HSE12 gives Pb8Cd2SeS5Te4 [Cm] (remark: doubtful: it includes the strain energy of another functional's geometry) an energy of mixing ΔE_mix (reference states: Pb4CdSe3Te2 and Pb4CdS3Te2, both in space group R-3m) of -1.078 meV per atom.
HSE06 predicts that Pb4CdSeS2Te2 [C2/m] has an energy of mixing ΔE_mix (reference states: Pb4CdSe3Te2 and Pb4CdS3Te2, both in space group R-3m) of 0.149 meV per atom.
HSE12 predicts that Pb4CdSe2STe2 [Cm] (remark: doubtful: it includes the strain energy of another functional's geometry) has an energy of mixing ΔE_mix (reference states: Pb4CdSe3Te2 and Pb4CdS3Te2, both in space group R-3m) of 0.799 meV per atom.